{"compound": "hexagonal-diamond germanium", "system": "applied [11̄00]–[0001] shear of +4.5%", "method": "Tersoff (force field)", "strain energy Es [meV per atom]": 7.596, "shear stress σs [GPa]": 2.367}
{"compound": "2H-tungsten diselenide", "system": "-2% isotropic strain within the (0001) plane", "method": "optB88-vdW", "calculated energy gap [eV]": 1.1, "experiment": "WSe2 (P63/mmc): band gap = 1.2 eV (n-type)"}